Simulation summary

SevenNet-l3i5+D3(BJ) (machine-learned potential) predicts that In2ScYN4 in No. 99 (-1% biaxial strain in the (001) plane) has an E(ε) − E(0) of 2.640 meV/atom and an average in-plane stress (tensile positive) of -3.349 GPa. DFT (r2SCAN) gives delafossite CuInO2 in R-3m (+1% uniaxial strain along [0001]) an E(ε) − E(0) of 1.083 meV/atom and a uniaxial stress (tension positive) of 2.527 GPa. SevenNet-l3i5 (machine-learned potential) predicts that CaMn2As2 in P-3m1 (+1% biaxial strain in the (0001) plane) (remark: not the ground state) has an E(ε) − E(0) of 1.263 meV/atom and an average in-plane stress (tensile positive) of 1.015 GPa. PET-OMat-S (machine-learned potential) predicts that Pb2Sn2Se2STe in Cm (+1% biaxial strain in the (001) plane) has an E(ε) − E(0) of 1.157 meV/atom and an average in-plane stress (tensile positive) of 0.453 GPa. DFT-PBEsol predicts that CuNa2As in No. 63 (-2% uniaxial strain along [001]) has an E(ε) − E(0) of 1.394 meV/atom and a uniaxial stress (tension positive) of -1.114 GPa. HSE06+D3(BJ) gives zirconium monotelluride in No. 129 (+1.2% biaxial strain in the (001) plane) an E(ε) − E(0) of 4.970 meV/atom and an average in-plane stress (tensile positive) of 2.867 GPa. SevenNet-l3i5 (machine-learned potential) gives BN in F-43m (+1.5% shear strain between [110] and [001]) an E(ε) − E(0) of 1.451 meV/atom and a shearing stress (τ) of 5.233 GPa. rigid-ion Morse (force field) predicts that K2NiF4-type dicalcium silicate (+1% biaxial strain in the (100) plane) has an E(ε) − E(0) of 1.548 meV/atom and an average in-plane stress (tensile positive) of 2.235 GPa. DFT (r2SCAN) predicts that ordered Ga0.4Al0.6N in No. 160 (-3.6% biaxial strain in the (0001) plane) has an E(ε) − E(0) of 47.77 meV/atom and an average in-plane stress (tensile positive) of -20.51 GPa. DFT (r2SCAN) gives Pb3Mg2S3Se2 in No. 166 (-1% biaxial strain in the (10-10) plane) an E(ε) − E(0) of 1.586 meV/atom and an average in-plane stress (tensile positive) of -1.062 GPa. DFT (r2SCAN) predicts that KAuC2 in P42/mmc (+2.4% biaxial strain in the (001) plane, other dimensions held) has an E(ε) − E(0) of 18.91 meV/atom and an average in-plane stress (tensile positive) of 4.778 GPa. SevenNet-0 (machine-learned potential) predicts that CdBaOSe in No. 186 (+1.5% biaxial strain in the (0001) plane) has an E(ε) − E(0) of 2.744 meV/atom and an average in-plane stress (tensile positive) of 1.095 GPa. DFT-PBEsol predicts that CdZnHgMgTe4 in No. 8 (-1% biaxial strain in the (010) plane) has an E(ε) − E(0) of 1.299 meV/atom and an average in-plane stress (tensile positive) of -0.634 GPa. GFN1-xTB (tight binding) predicts that rock-salt lead selenide (+3.6% shear strain between [001] and [110]) has an E(ε) − E(0) of 1.939 meV/atom and a shearing stress (τ) of 0.667 GPa. EAM (force field) predicts that AlFeCo2 in No. 225 (-1% biaxial strain in the (001) plane) has an E(ε) − E(0) of 1.292 meV/atom and an average in-plane stress (tensile positive) of -1.683 GPa. GFN1-xTB (tight binding) gives aluminum arsenide (+3.6% shear strain between [001] and [110]) an E(ε) − E(0) of 3.319 meV/atom and a shearing stress (τ) of 1.364 GPa. Tersoff (force field) predicts that GeSi5 in Imm2 (+3% uniaxial strain along [001]) has an E(ε) − E(0) of 5.518 meV/atom and a uniaxial stress (tension positive) of 2.925 GPa. PET-OMAD-S (machine-learned potential) gives barium zincate in No. 63 (-0.5% biaxial strain in the (001) plane) an E(ε) − E(0) of 0.545 meV/atom and an average in-plane stress (tensile positive) of -1.141 GPa. PET-OMat-S (machine-learned potential) gives Pd4Se in P-421c (-3% biaxial strain in the (001) plane, other dimensions held) an E(ε) − E(0) of 29.63 meV/atom and an average in-plane stress (tensile positive) of -10.69 GPa. DFT-PBEsol gives Cd2ZnMgTe4 in No. 8 (+3% biaxial strain in the (010) plane, other dimensions held) an E(ε) − E(0) of 16.36 meV/atom and an average in-plane stress (tensile positive) of 2.539 GPa. DFT (LDA) predicts that HgBe3S2Se2 in Pmm2 (-1.6% biaxial strain in the (001) plane) has an E(ε) − E(0) of 3.497 meV/atom and an average in-plane stress (tensile positive) of -1.984 GPa. SevenNet-0 (machine-learned potential) gives AlGaInN3 in No. 8 (+0.8% biaxial strain in the (010) plane) an E(ε) − E(0) of 1.733 meV/atom and an average in-plane stress (tensile positive) of 2.727 GPa. PET-MAD-S 1.6 (machine-learned potential) predicts that cadmium selenide in No. 160 (-2% uniaxial strain along [1-100]) has an E(ε) − E(0) of 1.607 meV/atom and a uniaxial stress (tension positive) of -0.857 GPa. PET-MAD-S 1.6 (machine-learned potential) gives ThSiSe in I4/mmm (+3% shear strain between [110] and [001]) an E(ε) − E(0) of 4.302 meV/atom and a shearing stress (τ) of 1.962 GPa. MACE-MPA-0 (machine-learned potential) gives AlIrTiMg in No. 216 (+2.4% biaxial strain in the (001) plane) an E(ε) − E(0) of 7.689 meV/atom and an average in-plane stress (tensile positive) of 3.465 GPa. SOGGA11 predicts that GaAlBAs3 in P3m1 (+3% biaxial strain in the (0001) plane, other dimensions held) has an E(ε) − E(0) of 20.01 meV/atom and an average in-plane stress (tensile positive) of 5.124 GPa. GFN1-xTB (tight binding) predicts that Sn7Ge4Si in P3m1 (+2.4% biaxial strain in the (0001) plane) has an E(ε) − E(0) of 8.617 meV/atom and an average in-plane stress (tensile positive) of 1.987 GPa. r²SCAN+rVV10 predicts that Ge2As2Te5 in No. 164 (-0.8% biaxial strain in the (10-10) plane) has an E(ε) − E(0) of 0.890 meV/atom and an average in-plane stress (tensile positive) of -0.656 GPa. DFT (LDA) gives α-arsenic telluride (-3% uniaxial strain along [001]) an E(ε) − E(0) of 3.462 meV/atom and a uniaxial stress (tension positive) of -1.288 GPa. PET-MAD-S 1.6 (machine-learned potential) gives K2GeCl6 in No. 87 (+4.5% shear strain between [100] and [001]) an E(ε) − E(0) of 1.841 meV/atom and a shearing stress (τ) of 0.496 GPa. SevenNet-l3i5 (machine-learned potential) gives InAlP2 in P-4m2 (+1% biaxial strain in the (110) plane) an E(ε) − E(0) of 1.504 meV/atom and an average in-plane stress (tensile positive) of 1.022 GPa. DFT-PBEsol predicts that Al8P4As3Sb in No. 156 (-2.25% uniaxial strain along [11-20], other dimensions held) has an E(ε) − E(0) of 4.865 meV/atom and a uniaxial stress (tension positive) of -3.147 GPa.